{"formula": "B substituting for Si at the type-B CoSi₂(111)/Si(111) interface", "case": "1.95×10¹⁴ per cm²", "xc": "r²SCAN", "remark": "another sort of site lies lower; the contact is strongly strained; a lone dopant may differ; an idealized interface; this method failed its lab check", "energy relative to the main interface site (in place of Si, in the interior of Si) [eV]": 0.18, "energy relative to the main interface site (in place of Si, in the sixth atomic layer of Si) [eV]": 0.13, "energy relative to the main interface site (in place of Si, in the third atomic layer of Si) [eV]": 0.00, "energy relative to the main interface site (in place of Si, in the second atomic layer of Si) [eV]": 0.13, "energy relative to the main interface site (in place of Si, in the first atomic layer of Si) [eV]": 0.36, "energy relative to the main interface site (in place of Si, in the first atomic layer of CoSi2) [eV]": 0.41}